DFT results

When wurtzite ZnO (space group P6$_{3}$mc, hexagonal) (-3% biaxial strain in the (10-10) plane) is calculated with DFT (LDA), the E(ε) − E(0) is 11.88 meV atom⁻¹ and the mean biaxial stress (tension positive) is -5.372 GPa.
We ran DFT-r2SCAN on monoclinic ZrO2 (space group P21/c) (-2.4% uniaxial strain along [010]) and found that its E(ε) − E(0) is 4.569 meV atom⁻¹ and its σ (uniaxial, tension positive) is -5.060 GPa.
We ran GFN1-xTB (tight binding) on NiSi2 (space group Fm-3m) (+3% uniaxial strain along [110]) and found that its E(ε) − E(0) is 0.554 meV atom⁻¹ and its σ (uniaxial, tension positive) is 0.474 GPa.
We ran MACE-MPA-0 (machine-learned potential) on Ge$_{2}$N$_{2}$O (space group Cmc2$_{1}$, orthorhombic) (+1% uniaxial strain along [010]) and found that its E(ε) − E(0) is 0.479 meV atom⁻¹ and its σ (uniaxial, tension positive) is 1.071 GPa.